Simulation summary

rev-vdW-DF2 run on MoPt2Te6 [C2/m] finished: net moment = 0.12 μB/atom
SevenNet-0 (machine-learned potential) run on TbPdC2 [Amm2] (remark: without LO-TO splitting) finished: top optical phonon = 1523 cm-1
PBEsol+DMFT run on Sr2VGeO6 [Fm-3m], strained +1.5% in shear between [001] and [110] finished: largest lasting moment of a d shell in the paramagnet = 0.982 μB, largest instantaneous moment of a d shell = 1.536 μB
rev-vdW-DF2 run on ZnAl2Se4 [R-3m] finished: hole mass (harmonic mean over directions) = 0.667 m_e